Calculated properties

Q: What does HSE06 hybrid DFT give for Sr2BN2H in Pnma, No. 62?
A: The calculated band gap is 4.08 eV.

Task: estimate the r2SCAN+rVV10 result for USc2Tl3Se6 in C2/m, No. 12.
Answer: splitting between the top valence band and the next same-spin band 0.00 eV

Q: What does r2SCAN+rVV10 give for C13H17BCl2N2 in Cc, No. 9?
A: The per-atom electron population of the occupied N(2p) states is 2.9, the normalized first moment of the occupied N 2p projected density of states about the VBM is -5.54 eV, the per-atom electron population of the occupied Cl(3p) states is 5.4 and the normalized first moment of the occupied Cl 3p projected density of states about the VBM is -2.12 eV.

Q: What does r2SCAN meta-GGA give for Pt2Pd8Ni in C2/m, No. 12?
A: The bare plasma frequency ω_pl is 4.59 eV, the Fermi velocity v_F (rms) is 3.19 ×10⁵ m/s, the ρλ is 9.82 ×10⁻¹⁶ Ω m², the lowest Drude plasma frequency is 4.35 eV, the plasma frequency along the direction where it is highest is 4.80 eV and the best-axis ρλ is 9.00 ×10⁻¹⁶ Ω m².

Q: What does r2SCAN meta-GGA give for Sr2CaNi7B2 in R-3m?
A: The density of states at the Fermi level is 0.20 per eV per atom.

Task: estimate the r2SCAN meta-GGA result for CuCaP in I41md, No. 109.
Answer: Ca-3d N(E_F) per eV per Ca atom 0.24, Cu-3d N(E_F) per eV per Cu atom 0.11 and P-3p N(E_F) per eV per P atom 0.27

Q: What does r2SCAN shifted to the HSE06 gap give for MgNa2B4N4H20 in I41/a, No. 88?
A: The n_∞ is 1.56, the electronic contribution to the dielectric constant is 2.42, the RI at 589 nm is 1.57, the birefringence Δn at long wavelengths is 0.009, the birefringence at 589 nm is 0.009 and the Abbe number is 52.

Task: estimate the r2SCAN meta-GGA result for ordered Hf0.75Zr0.25As0.5P0.5 in P3m1, No. 156.
Answer: E_form -1.39 eV/atom